Calculated properties

gamma-indium(II) selenide, point defect Pd_Se (site 1 of 2), 25% Pd
functional: rev-vdW-DF2
computed E_LUMO − E_HOMO: 0.000 eV

15R-zinc(II) sulfide, point defect C_S (site 4 of 5), 20% C
functional: r2SCAN
remark: doubtful: the moment doesn't fit the electron count, so bands are partly filled on this k-mesh
computed E_LUMO − E_HOMO: 0.000 eV

Ga6P3As2Sb (Pm, monoclinic), point defect V_Ga^0 (site 1 of 6), 24-atom cell
functional: HSE06
computed E_LUMO − E_HOMO: 0.000 eV

SnSi15 (Cm)
functional: LDA
computed E_LUMO − E_HOMO: 0.000 eV

CaCu2SiS4 (I-42m, tetragonal), point defect Pd_Cu, 1 in 8
functional: DD-r2SCANH
computed E_LUMO − E_HOMO: 1.472 eV
net spin magnetic moment per cell: 1 μ_B
maximum atom-resolved spin moment: 0.570 μ_B

CdHg2SSe2 (Cm), Cl substituting for S, 1 in 6
functional: PBEsol
computed E_LUMO − E_HOMO: 0.000 eV

Ga7P3As4 (R3m, rhombohedral), point defect V_As^0 (site 2 of 4), 42-atom cell
functional: HSE06
computed E_LUMO − E_HOMO: 0.000 eV

Ga4As3Bi (Amm2, orthorhombic)
functional: HSE06
computed E_LUMO − E_HOMO: 0.027 eV

ordered Hg0.125Zn0.875Se (Pm, monoclinic), point defect Sb_Se (site 3 of 8), 1 in 16
functional: r2SCAN+D3(BJ)
computed E_LUMO − E_HOMO: 0.000 eV

SnGe13 (Cm), neutral Ge vacancy (site 8 of 13), 42-atom cell
functional: LDA
computed E_LUMO − E_HOMO: 0.000 eV

Ba2SiS4 (P21/m), neutral Li interstitial, 28-atom cell
functional: BEEF-vdW
computed E_LUMO − E_HOMO: 0.000 eV

Mg3CdO4 (Pmn21), Cu substituting for Cd, 1 in 4
functional: DD-PBE0
computed E_LUMO − E_HOMO: 4.876 eV
net spin magnetic moment per cell: 1 μ_B
maximum atom-resolved spin moment: 0.816 μ_B

lithium ruthenium bismuth oxide LiRuBi2O6 (P21/c, monoclinic), point defect Bi_Li^0, 40-atom cell
functional: vdW-DF2
remark: not the ground state; doubtful: the moment doesn't fit the electron count, so bands are partly filled on this k-mesh
computed E_LUMO − E_HOMO: 0.000 eV

titanium platinum silicide TiPtSi (Pnma, orthorhombic), point defect Al_Pt, 1 in 8
functional: r2SCAN
computed E_LUMO − E_HOMO: 0.000 eV

lithium calcium antimonide LiCaSb (Pnma, orthorhombic), point defect Cd_Li, 1 in 8
functional: HSE12s
computed E_LUMO − E_HOMO: 0.000 eV

Ruddlesden–Popper Sr3Ti2O7 (I4/mmm), Ni substituting for Ti, 1 in 4
functional: HSE06
computed E_LUMO − E_HOMO: 1.631 eV

tin germanide SnGe11 (P31m, trigonal), point defect Sn_Ge^0 (site 1 of 5), 36-atom cell
functional: HSE06
computed E_LUMO − E_HOMO: 0.170 eV

Sb4Te3 (C2/m, monoclinic), point defect Mo_Sb (site 4 of 4), 1 in 24
functional: HSE06
computed E_LUMO − E_HOMO: 0.051 eV
net spin magnetic moment per cell: 3 μ_B
maximum atom-resolved spin moment: 2.497 μ_B

In4P2AsSb (Amm2, orthorhombic), point defect S_As (site 1 of 2), 25% S
functional: AM05
computed E_LUMO − E_HOMO: 0.000 eV

NaNpCO5 (Pmn21, orthorhombic), point defect V_O^0 (site 3 of 4), 32-atom cell
functional: HSE06
computed E_LUMO − E_HOMO: 1.201 eV
net spin magnetic moment per cell: 10 μ_B
maximum atom-resolved spin moment: 2.647 μ_B

strontium ruthenium oxide SrRu2O6 (P-31m, trigonal), point defect Si_O, 5.56% Si
functional: r2SCAN
computed E_LUMO − E_HOMO: 0.187 eV

Cu2HgSiSTe3 (Cm), Ga substituting for Hg, 1 in 4
functional: HSE06
computed E_LUMO − E_HOMO: 0.000 eV

BiCrF6 (R-3), neutral Bi vacancy, 32-atom cell
functional: HSE06
computed E_LUMO − E_HOMO: 2.762 eV
net spin magnetic moment per cell: 9 μ_B
maximum atom-resolved spin moment: 2.856 μ_B

trirutile Ta2VO6, point defect Lu_Ta, 1 in 8
functional: HSE06
remark: not the ground state
computed E_LUMO − E_HOMO: 0.195 eV
net spin magnetic moment per cell: 10 μ_B
maximum atom-resolved spin moment: 2.199 μ_B